r2SCAN meta-GGA run on cubic BiIn2SnZr12 in #202 finished: density = 7.567 g/cm³, mean distance to the nearest neighbour = 2.894 Å, lattice constant a = 11.32 Å, mean distance from the Sn site to its 12 nearest neighbours = 3.133 Å
HSE06 hybrid DFT run on orthorhombic As2BrClSr4 in #65, ordered P2/m structure with 62% unlike-atom pairs finished: density = 4.094 g/cm³, mean distance to the nearest neighbour = 3.067 Å
DFT (PBEsol) run on cubic C6Cs2KN6Ru in #225 finished: density = 2.287 g/cm³, mean distance to the nearest neighbour = 1.698 Å, lattice constant a = 11.78 Å, mean distance from the K site to its 6 nearest neighbours = 2.704 Å
DFT (PBEsol) run on CaVS3 in Cmc21 finished: density = 3.340 g/cm³, mean distance to the nearest neighbour = 2.395 Å, lattice constant a = 6.408 Å, lattice constant b = 10.79 Å, lattice constant c = 5.383 Å, mean distance from the Ca site to its 12 nearest neighbours = 3.191 Å